DFT results

wurtzite AlN (P63mc), Sc on Al's site next to Zr on Al's site, charge -1, spin 1, about Cs symmetry, nucleus: Al with 4 N at 1.80 to 1.91 Å, 3.2 Å from the atom with the most spin, mean of 2 alike; hybrid DFT (HSE06) (remark: the isotropic part lacks core polarization); ²⁷Al isotropic hyperfine coupling constant: 11.3 MHz; ²⁷Al anisotropic hyperfine constant b (A∥ = a + 2b): 0.71 MHz
first transition state in the aqueous oxidation of the Si-Si bond of Si(SiH3)3-SiH3 (a cluster model of silicon) by H2O2 with HF, 3 further explicit waters, etchant at 1 mol/L, its parts already together, multistep oxidation; at this point: Si-F forms and 2 H transfers; ωB97M-V/SMD//B3LYP-D4; Si–Si(leaving group) Wiberg bond index: 0.82; central Si atomic charge (IAO): -0.26 e; partial charge on the leaving silicon from intrinsic atomic orbital analysis: 0.66 e
intermediate of the gas-phase ligand exchange Al(CH3)2Cl + Al(N(CH3)2)3 → Al(N(CH3)2)(CH3)2 + Al(N(CH3)2)2Cl, singlet state, after bond formation but before bond cleavage; ωB97X-D3(BJ); Al-Cl internuclear distance for the bond formed in going from reactants to products: 2.29 angstrom; Al–Cl Mayer BO (bond made in the reaction): 0.64
SiC (P63mc), tellurium occupying the silicon site at a triple Shockley fault with (5,3) stacking on the (0001) plane, 4H, Zhdanov sequence towards the Si face, q = 0; PBEsol on rescaled r²SCAN geometries (VASP) (remark: not checked against measurements); segregation energy E_seg from a cubic site in the bulk to the site nearest the stacking-fault plane (negative values indicate attraction): -0.315 eV; E_seg at the lowest-energy site near the fault (referenced to the cubic site in the bulk, negative means bound): -0.409 eV
N dangling bond (backed by two Si) near the interface of Si3N4 on GaN(1-100), 3.4 Å into the amorphous Si3N4 from interface 2, total charge 0, reaction: N• + H2 → N-H + H; DFT (r2SCAN) (remark: one path at one site in one model; the released atom ends up bonded, not free; more than one step, with one saddle converged; only H's modes are counted; not checked against measurements); zero-point vibrational energy (ZPVE) correction to the forward barrier height, with H: -0.088 eV; zero-point energy correction to the forward activation energy, with deuterium: -0.062 eV; zero-point shift of the backward barrier, protium: -0.266 eV; zero-point vibrational energy correction to the reverse activation barrier, deuterium isotope: -0.188 eV; ΔZPE of reaction for H: 0.177 eV; ZPE(final state) − ZPE(initial state), D isotope: 0.126 eV
CH3OH* decomposition to CH2OH* + H* over Rh(211) in the presence of coadsorbed ethylcyclopentadienyl (EtCp) at 1.7 nm⁻², lateral cell area: 1.78 nm²; r²SCAN+rVV10//rev-vdW-DF2 (remark: the same calculation in rev-vdW-DF2 missed its lab check on clean surfaces' barriers; the slab's lower magnetic state isn't used; the clean surface's cell may differ in width); ΔEa,app (covered − clean), with gas-phase reference states: 0.16 eV
Co at the fcc Ir Σ9 (114)[1-10] symmetric tilt GB, solute swapped for an Ir atom 3.0 Å from the plane of the boundary, one per 1.25 nm² of boundary area; DFT (r2SCAN) (remark: this method missed its lab check); segregation energy ΔE_seg from a bulk Ir substitutional site (negative if bound): -0.22 eV
OH-terminated anatase TiO2(001) (4.7 terminal OH nm⁻²), surface O atom (bonded to Ti, and to Ti of the adsorbate; 0.4 Å above the adsorbate-free surface's top heavy atom) beside the adsorbed product of the step O-H* + TiCl4 → O-TiCl3* + HCl, at a coverage of 0.78/nm²; r²SCAN on r²SCAN+rVV10 geometries (remark: the real surface's full reconstruction is left out; the product may have lower forms); net Bader charge of the oxygen atom in the ground state: -1.04 e; final-state Bader charge of O, including the core-hole charge: -0.69 e
amorphous In-Ga-Zn oxide (In:Ga:Zn = 10:1:1), O atom (bonded to 4 In; 3.68 Å from the defect) at interstitial H (charge -1; as H on metal; nearest metals In at 1.9 Å, In at 2.2 Å, Ga at 2.9 Å, Zn at 2.9 Å and In at 3.1 Å); DFT (r2SCAN) (remark: not checked against measurements; a learned potential made the glass; usually not the lowest form at this charge; without the cell's charged background, about 0.2 eV higher per unit of positive charge; with the core hole its sign may differ); initial-state ΔBE(O 1s) vs. the O mean in the defect-free film: 0.07 eV; initial-state O 1s core-level binding energy shift relative to the same atom in the defect-free structure: 0.08 eV
bare cubic TaN(100), distorted, surface Ta atom (bonded to 4 N, and to P of the adsorbate; 0.7 Å below the adsorbate-free surface's top heavy atom; one of 2 alike) beside reacted PCl3 (split into P (on N and Ta) and 3 × Cl (on Ta)), coverage 0.65 per nm²; PBEsol ΔSCF on r²SCAN+rVV10 geometries (remark: its lab check passed, but had no case like this; the thin slab distorts; the surface is metastable, as it has a lower form; the slab is probably too thin, so it may be 0.4 eV off; its calibration, in a metal, may not carry over; other products may be lower); BE(Ta 4f7/2) relative to the Fermi edge with single-line experimental calibration: 23.31 eV
C54 TiSi2(001)/N-terminated TiN(111) coincidence interface containing interstitial C, 1.38 nm² per solute atom, 7:19 coincidence of surface unit cells, 4.2° in-plane rotation, strain in TiN of -3.1% and -3.6%, a-axis shortest and c-axis longest; DFT (PBEsol) (remark: the same calculation in r2SCAN missed its lab check; an idealized interface, with no sites tried inside the TiN; may depend strongly on the coverage; the conductor would break within itself first; the fracture surfaces are metastable); change in Griffith work of interfacial separation per solute atom (Rice-Wang, negative if embrittling), solute on the TiSi2 fracture surface: -0.73 eV
planar-constrained hexagonal h-GaN with 12.5% of the cations replaced by Li and 12.5% by P, fully relaxed, single Ga36Li6P6N48 SQS; r²SCAN+rVV10 (remark: not checked against measurements); unit-cell edge length a: 3.272 angstrom; cell length c: 4.610 angstrom
MgZnO2 (Pmc21) with 12.5% of the Mg sites occupied by Ce (2.6×10²¹ cm⁻³), ordered alloy, neutral dopants in a periodic supercell, undoped r2SCAN lattice parameters, without SOC; LAK on r²SCAN geometries (remark: not checked against measurements); magnetic moment per dopant atom: 1.12 μ_B; local magnetic moment of Ce: 1.04 μ_B; magnetic moment on the atoms neighboring Ce: -0.03 μ_B
OH- and H-passivated Si(100)-2×1 (one of each per dimer, OH lining one side of the row and H the other), C atom (in a molecule with no bond to the surface; bonded to H, 2 C and Hf; one of 5 alike) of intact adsorbed HfCp(NMe2)3, at a coverage of 0.85/nm²; HSE06 ΔSCF on r²SCAN+rVV10 geometries (remark: not checked against measurements; the surface is metastable, as it has a lower form); shift in carbon 1s binding energy from that of carbon bonded to H, 2 C and Hf in gaseous cyclopentadienyltris(dimethylamido)hafnium: -0.22 eV
wurtzite GaN (P63mc), In on Ga's site next to interstitial H, net spin 1 μB at charge 0 and 0 μB at charge -1, in a metastable form at charge 0; HISS (remark: one charge is never the lowest (negative U); the pair isn't bound at some charges; such values missed their lab check); vertical emission energy for radiative capture of an electron by the defect in charge state 0: 0.64 eV; Franck-Condon photoionization energy for electron release from charge -1: 2.68 eV; vertical emission energy for recombination of a valence band hole with the defect in charge state -1: 1.38 eV; vertical optical transition energy for hole ionization at q = 0: 3.42 eV
a-InGaZnO (In:Ga:Zn = 1:3:6), Zn atom (bonded to 4 O and 1 H; to 4 O without the defect; 2.11 Å from the defect) at interstitial H (charge -1; as H on metal; nearest metals Zn at 1.7 Å, Ga at 1.9 Å, Zn at 2.1 Å, Ga at 2.4 Å and Zn at 2.9 Å); DFT (r2SCAN) (remark: not checked against measurements; a learned potential made the glass; usually not the lowest form at this charge; without the cell's charged background, about 0.2 eV higher per unit of positive charge; with the core hole its sign may differ); initial-state ΔBE(Zn 1s) vs. the Zn mean in the defect-free film: -0.07 eV; initial-state Zn 1s core-level binding energy shift relative to the same atom in the defect-free structure: -0.01 eV